Computed values

DD-PBE0 on HSE06 geometries predicts that Fe at an interstitial site in α-aluminum(III) oxide (charge 0, spin 1, about S6 symmetry) has a total spin population on the Al atoms of -0.08 electrons, a total spin population on the Fe atoms of 1.98 electrons and a total spin population on the O atoms of 0.10 electrons.

LDA + Landauer transport predicts that the CsCl-type RuAl Σ3 (111)[1-10] symmetric tilt boundary with Mn replacing Ru (6.49 solute atoms per nm²) (remark: the same calculation in r2SCAN missed its lab check on pure metals' clean boundaries; the functionals differ widely on the added resistance; what a magnetic solute adds depends strongly on the functional; may not be converged) has an added area-specific resistance vs. the undoped boundary of 0.32 fΩ m², an area-specific resistance of 1.81 fΩ m², a mean reflection coefficient for electrons of 71.5 % and a Landauer G/A of 0.3950 ×10¹⁵ S/m².

LAK on r²SCAN geometries predicts that a Zn atom (neighbours O at 1.91, 2.00, 2.10 and 2.11 Å; H at 1.80 Å; nearest metal In at 3.05 Å; 1.8 Å from the defect) at interstitial H (charge 0; as H on metal; nearest metals Zn at 1.7 Å, Zn at 1.8 Å, Zn at 2.5 Å, Zn at 3.1 Å and In at 3.3 Å) in amorphous InZnO_x (In/Zn = 1/2) (remark: a learned potential made the glass; the structure isn't a minimum in HSE06; this form is never the stable one in HSE06) has a s-like net spin within the atom's PAW radius of -0.008 electrons, an on-site p spin magnetisation within the PAW radius of -0.006 electrons and a d spin density integrated over the atom's PAW sphere of 0.067 electrons.

r²SCAN-D4//ωB97X-D3(BJ) gives the gas-phase dissociative ionization e⁻ + SiCl(SH) → Si(SH) + Cl⁺ + 2 e⁻ (remark: not checked against measurements) a 0 K thermochemical limit for the reaction of 17.32 eV.

r2SCAN gives an O atom (bonded to 1 In and 4 Zn at 2.00 to 2.47 Å) in amorphous InZnO_x (In/Zn = 1/3) (defect-free, quenched sample 3) (remark: such values missed their lab check; a learned potential made the glass) a C_Q (e²qQ/h) of ¹⁷O of 1.84 MHz and an asymmetry parameter η of the electric field gradient tensor of 0.68.

ωB97M-V//ωB97X-D3(BJ) predicts that gaseous [CuCl]2 (name: copper monochloride dimer) has a cation relaxation energy (E_relaxed − E_neutral geometry) of -0.31 eV and an energy of the rearranged anion minimum relative to the vertically formed anion of -1.09 eV.

r2SCAN predicts that an In atom (bonded to 6 O; 3.21 Å from the defect) at an O vacancy (charge +2; the missing O was bonded to 1 In and 2 Ga; nearest metals Ga at 2.0 Å, Ga at 2.1 Å, In at 2.2 Å, Ga at 3.2 Å and In at 3.2 Å) in amorphous InGaO_x (In/Ga = 3/1) (remark: not checked against measurements; a learned potential made the glass; without the cell's charged background, about 0.2 eV higher per unit of positive charge; with the core hole its sign may differ) has an In 1s binding energy shift in the initial-state approximation, relative to the In mean in the pristine film of 0.46 eV and an initial-state In 1s core-level binding energy shift relative to the same atom in the defect-free structure of 0.20 eV.

r²SCAN+rVV10 predicts that (10-10)-oriented wurtzite ZnO with 4.5 HF/nm² adsorbed on a previously adsorbate-free surface (1.34 nm² cell) (remark: a rebuilt layer, which a real surface needn't reach; from a provisional projection) has an avg. ICOHP (Zn–O back bonds, intact), before modification, surface Zn binding 1 added F of -2.19 eV and a back-bond strength as mean ICOHP after modification, intact Zn–O bonds of surface Zn bonded to 1 added F of -2.10 eV.